Calculated properties

Formula; Case; Functional; Quadrupole coupling eQVzz/h of ²⁵Mg [MHz]; Field-gradient asymmetry η; Net spin on the atom (in its Voronoi cell) [electrons]; Net s spin on the atom (in its PAW sphere) [electrons]; Net p spin on the atom (in its PAW sphere) [electrons]
periclase (MgO); boron-for-magnesium substitution paired with a sodium-for-magnesium substitution (B_Mg–Na_Mg), charge +1, spin 1/2, about C1 symmetry, nucleus: Mg with 6 O at 2.05 to 2.15 Å, 2.15 Å from the atom with the most spin; HSE06 hybrid DFT; 4.26; 0.21; -0.004; -0.001; -0.001